Simulation summary

MnLi3O4 (Pmn21) / r2SCAN+U / frequency of the highest phonon mode 883 cm⁻¹ / highest zone-center longitudinal optical phonon frequency 880 cm⁻¹ / average phonon frequency 418 cm⁻¹ / ΘD from the first moment of the phonon DOS 801 K / widest phononic band gap 193 cm⁻¹ / zero-point vibrational energy (ZPVE) 77.7 meV atom⁻¹
CaSrBa2Sb2O (Immm), p-type carriers / r2SCAN + spin-orbit coupling (remark: The undoped crystal's own electrons and holes change the coefficient by 10 μV/K or more up to 10¹⁹ per cm³ at 900 K, and the second set's often at heavier doping and lower temperature too. Those values hang on the gap, and on giving electrons and holes the same relaxation time. r2SCAN usually makes a gap too narrow. HSE06 gives these bands a gap of 0.76 eV) / maximum PF/τ at 300 K 4.5 ×10¹⁰ W/(m K² s) / maximum PF/τ at 600 K 9.8 ×10¹⁰ W/(m K² s) / maximum PF/τ at 900 K 14 ×10¹⁰ W/(m K² s)